compound & symmetry & system & functional & remark & result \\
\hline
5-layer stack of BN in Ab Ca Ac Ca Ab stacking & - & sites lettered from the bottom, anions in capitals & rev-vdW-DF2 & not checked against measurements & spacing between the facing atomic planes of layers 1 and 2 (from the bottom) 3.269 Å; spacing between the facing atomic planes of layers 2 and 3 (from the bottom) 3.271 Å; spacing between the facing atomic planes of layers 3 and 4 (from the bottom) 3.271 Å; spacing between the facing atomic planes of layers 4 and 5 (from the bottom) 3.269 Å \\
amorphous In-Ga-Zn oxide (In:Ga:Zn = 5:1:3) & - & O atom (bonded to 3 In and 1 Zn; to 2 In and 1 Zn without the defect; 3.54 Å from the defect) at an O vacancy (charge +2; the missing O was bonded to 4 In; nearest metals In at 2.1 Å, In at 2.4 Å, In at 2.5 Å, In at 2.6 Å and Zn at 3.7 Å) & r2SCAN meta-GGA & such values missed their lab check; a learned potential made the glass & quadrupole coupling C_Q of ¹⁷O 2.61 MHz; field-gradient asymmetry η 0.69 \\
adsorbed Si atom on Si-terminated ZrSi(010) (CrB structure) & - & ideal cut, lowest-energy termination & r2SCAN meta-GGA & not checked against measurements & Vineyard attempt frequency (along [001]) 9.2 THz; magnitude of the saddle's imaginary frequency (along [001]) 3.6 THz \\
the reaction MoO(Cp)* → Mo(Cp)* + O* on Mo(111) & - & - & optB88-vdW//rev-vdW-DF2 & this method puts whole depositions too far uphill & reaction energy (each species adsorbed separately) -0.34 eV \\
C & Fd3̄m, #227 & Mg interstitial, neutral & r2SCAN meta-GGA & - & distance from Mg to C (the 4th to 5th nearest C) 1.83 Å; stretching force constant between Mg and C (the 4th to 5th nearest C) 21.1 eV/Å²; distance from Mg to C (the 6th to 7th nearest C) 1.92 Å; stretching force constant between Mg and C (the 6th to 7th nearest C) 14.4 eV/Å²; distance from Mg to C (the 8th to 9th nearest C) 1.96 Å; stretching force constant between Mg and C (the 8th to 9th nearest C) 12.4 eV/Å² \\
gas-phase reaction NbCp(CO)4 → Nb(CO)4 + Cp & - & - & ωB97M(2)//PBE0-D3(BJ) & not checked against measurements & reaction enthalpy at 298 K 498.8 kJ/mol \\
gas-phase reaction AlH2Cp → AlH + CpH & - & - & transition-state theory on r2SCAN-D4//PBE0-D3(BJ) with Lindemann falloff & the same calculation in ωB97M-V missed its lab check on main-group rates; the saddle lies below the separated products; a bond opens before this saddle, over an unknown barrier & log10 of an upper bound on the rate constant in s⁻¹ (300 °C, in 100 Pa of N2) -5.4 \\
In-Ga-Zn oxide (amorphous, 1:1:2 metal atomic ratio) & - & In atom (with a share of the trapped electrons; neighbours O at 2.10, 2.21, 2.22 and 2.64 Å; nearest metal Zn at 2.60 Å; 1.75 Å from the defect) at an O vacancy holding one H (charge -1; as H on metal; the missing O was bonded to 2 Ga and 1 Zn; nearest metals In at 1.8 Å, Zn at 2.1 Å, Ga at 2.7 Å, In at 3.0 Å and Ga at 3.1 Å) & r2SCAN meta-GGA & a learned potential made the glass; it may ionize in a larger cell; metals trap two of the electrons, and in HSE06 such forms are almost never as stable as charge +1 & gain of s electrons in the atom's sphere (relative to the same atom without the defect) 0.21 \\